Simulation summary

The (0001) surface of CaCd7O8 in P-6m2 was studied in r²SCAN, where its E<sub>surf</sub> equals 0.65 J m⁻².

Within r2SCAN+rVV10, the Pd<sub>4</sub>Th<sub>3</sub>(41-50) surface in R-3 is found to have an E<sub>surf</sub> of 1.53 J m⁻².

CaGdMg<sub>2</sub> in Fm-3m was studied in r2SCAN+rVV10, where its cell volume per atom equals 29.2 Å^3/atom.

Within rev-vdW-DF2, BiSbTeSe2 in R3m is found to have a cell volume per atom of 29.9 Å^3/atom.

Within r²SCAN, Cd<sub>4</sub>Sn<sub>4</sub>Sr<sub>3</sub> in Immm is found to have a density ρ of 6.31 g/cc, a decomposition energy ΔE<sub>d</sub> (compound minus competing phases) of -1 meV atom⁻¹, an E<sub>coh</sub> of 2.59 eV per atom and a Fermi-level density of states of 0.23 per eV per atom.

CuSi2P3 in Cc was studied in HSE, where its calculated E<sub>g</sub> equals 0.98 eV.

Within RPBE, the BiIn<sub>2</sub>Te<sub>3</sub>(103) surface in Immm is found to have a WF of 4.30 eV.

The (102) facet of tetragonal chalcocite (copper(I) sulfide) was studied in the study of adsorption in HSE06 (starting from r2SCAN's structures) (remark: at this coverage), where its E<sub>ad</sub> of H using HSE06 equals 0.88 eV.